DFT results

Formula, Space group, System, Theory, Result
Y20CoSi11, Amm2, -, r2SCAN, magnetic moment per atom 0.00 μB per atom
BeCu2Se4Si, I-42m, -, DD-r2SCANH with spin-orbit coupling, excess of the smallest direct bandgap over the fundamental bandgap at the DD-r2SCANH level 0.04 eV
AsCu3S3Se, Cm, -, r2SCAN, V/N 18.9 Å³ per atom
Mg4CdSe5, P3m1, (10-10) surface, r2SCAN+rVV10, surface energy per unit area 0.56 J/m²
Hf4In5Mn2, Pbam, -, r2SCAN, enthalpy of formation -0.20 eV atom⁻¹
GaTa (112), Cmcm, -, r2SCAN, WF 4.40 eV
S2Sb4Se (10-17), R-3m, -, optB88-vdW, WF 4.57 eV
Sr2LaFe2O7, I4/mmm, -, r2SCAN+U, shear modulus 81 GPa; modulus of elasticity 207 GPa